Computed values

| formula | method | result |
|---|---|---|
| fourfold vacancy beside Nb and La in HfO2 at Δμ(O) = −1.8 eV | VASP (PBEsol, Makov-Payne) | trap depth Et for the first electron 1.74 eV; optical trap depth of the first electron 2.85 eV; U value of the defect 0.303 eV |
| 4-fold vacancy in ZrO₂ (Δμ(O) = −3 eV) | HSE06 | trap depth Et for the first electron 2.06 eV; first-electron relaxation energy 1.18 eV; optical trap depth of the first electron 3.24 eV; U value of the defect 0.373 eV; binding energy 0.000 eV |
| 4-fold vacancy in Y₂O₃ (Δμ(O) = −3 eV) | VASP (HSE06 single points, Freysoldt) | trap depth Et for the first electron 2.71 eV; first-electron relaxation energy 0.970 eV; optical trap depth of the first electron 3.68 eV; binding energy 0.000 eV |